{"compound": "Ga3GeV4", "space_group": "P4/mmm, no. 123", "method": "DFT (PBEsol)", "net spin moment [μ_B/atom]": 0.00}
{"compound": "BaS3Zn2", "space_group": "Pmmm, no. 47", "method": "r2SCAN meta-GGA", "net spin moment [μ_B/atom]": 0.00}
{"compound": "chalcopyrite In0.5Al0.5As", "method": "HSE06 hybrid DFT", "calculated smallest direct gap [eV]": 1.57}
{"compound": "Al2MnSc", "space_group": "Cmcm, no. 63", "method": "a learned potential, on a structure that the potential relaxed and DFT didn't", "MLIP-relaxed volume (no DFT relaxation) [Å3/atom]": 17.20, "formation energy from a machine-learning potential on its own relaxed structure without DFT relaxation [eV/atom]": -0.317, "machine-learned force field energy above the hull of competing phases (MLFF-optimised geometry, not optimised by DFT) [meV/atom]": 93}
{"compound": "Co2HfO6Sn", "space_group": "Pba2, no. 32", "method": "r2SCAN+U+rVV10", "mean atomic volume [Å3/atom]": 11.6}
{"compound": "GaHf3InSiTa2", "space_group": "P21/m, no. 11", "system": "(010) surface plane", "method": "r2SCAN meta-GGA", "specific surface energy [J/m²]": 2.26}
{"compound": "NaCuO2", "space_group": "Cmcm", "method": "r2SCAN+U", "bulk modulus K [GPa]": 56}
{"compound": "CuSiW", "space_group": "Ibam, no. 72", "method": "r2SCAN meta-GGA", "volumetric mass density [g/cm^3]": 11.48, "energy relative to the most stable decomposition products [meV/atom]": 79, "atomisation energy per atom [eV/atom]": 5.59, "DOS at E_F [per eV per atom]": 0.27}